At the MACE-MPA-0 (machine-learned potential) level, trigonal GaIn2N2As (P3m1) (under +1.5% shear between [1-100] and [11-20]) shows a strain energy of 0.541 meV per atom and a shear stress of 0.631 GPa.

According to PET-MAD-S 1.6+D3(BJ) (machine-learned potential), rhombohedral GaBP2 (R3m) (uniaxially strained by +3% along [1-100]) has a strain energy of 7.931 meV per atom and a uniaxial stress (tension positive) of 5.376 GPa.